First-principles data

According to transition-state theory on rev-vdW-DF2//r²SCAN+rVV10 (no better than guessing on published processes), the initial uptake of MoO2Cl2 after the inhibitor (dimethylamino)trimethylsilane (100 Pa; a full layer wherever it stays) on bare C54-TiSi₂(001) vs. a-HfO₂ (6.7 OH/nm²) (precursor at 10 Pa) (remark: this method missed its lab check on sticking probabilities; first steps on ideal surfaces, not a film's selectivity; one patch of a glass that a learned potential made; the slab has a lower form; this approach missed its lab check on selectivity) has a log10 of the uptake rate ratio, TiSi₂(001) versus HfO₂, 250 °C of 5.0.